Simulation summary

- VO2(M1): derived from Berry phases for the Born charges (r2SCAN+U) maximum principal value of the vanadium Born effective charge tensor 8.41 e
- gamma-Cu2V2O7: derived from Berry phases for the Born charges (r2SCAN+U) maximum principal value of the vanadium Born effective charge tensor 5.02 e
- Ca4CrIrV2O12 [P-1, #2]: derived from Berry phases for the Born charges (r2SCAN+U) maximum principal value of the vanadium Born effective charge tensor 12.77 e
- Ca2CrVO6 [P21/c, #14]: derived from Berry phases for the Born charges (r2SCAN+U) maximum principal value of the vanadium Born effective charge tensor 8.71 e
- MnVO4 [C2/m]: derived from Berry phases for the Born charges (r2SCAN+U) maximum principal value of the vanadium Born effective charge tensor 6.11 e